Calculated properties

DFT (LDA) run on L21 Ru2SnZr finished: Poisson's ratio (Hill average) = 0.282, longitudinal speed of sound in a polycrystal = 5.959 km/s, transverse speed of sound in a polycrystal = 3.281 km/s, elastic Debye temperature = 430.4 K
DFT-r2SCAN run on CuNi (space group Pmma, #51), in the CuPt lattice finished: Poisson's ratio (Hill average) = 0.240, longitudinal speed of sound in a polycrystal = 3.521 km/s, transverse speed of sound in a polycrystal = 2.060 km/s, elastic Debye temperature = 285.9 K
DFT-r2SCAN run on AlOSc3 (space group Pm-3m, #221) finished: Poisson's ratio (Hill average) = 0.239, longitudinal speed of sound in a polycrystal = 7.560 km/s, transverse speed of sound in a polycrystal = 4.426 km/s, elastic Debye temperature = 570.3 K
DFT-PBEsol run on AlHf7N2 (space group Fm-3m, #225) finished: Poisson's ratio (Hill average) = 0.295, longitudinal speed of sound in a polycrystal = 4.594 km/s, transverse speed of sound in a polycrystal = 2.477 km/s, elastic Debye temperature = 318.3 K
DFT-PBEsol run on Mg6O8Sn (space group Fm-3m, #225) finished: Poisson's ratio (Hill average) = 0.213, longitudinal speed of sound in a polycrystal = 7.888 km/s, transverse speed of sound in a polycrystal = 4.765 km/s, elastic Debye temperature = 718.5 K
DFT-PBEsol run on WNi3 (space group Pm-3n) finished: Poisson's ratio (Hill average) = 0.404, longitudinal speed of sound in a polycrystal = 5.192 km/s, transverse speed of sound in a polycrystal = 2.088 km/s, elastic Debye temperature = 310.3 K
DFT-PBEsol run on CrCo3 (space group Pmmm) (remark: doubtful) finished: Poisson's ratio (Hill average) = 0.275, longitudinal speed of sound in a polycrystal = 6.896 km/s
DFT-PBEsol run on Cr3Pd (space group Pm-3n, #223) finished: Poisson's ratio (Hill average) = 0.381, longitudinal speed of sound in a polycrystal = 6.234 km/s, transverse speed of sound in a polycrystal = 2.736 km/s, elastic Debye temperature = 400.0 K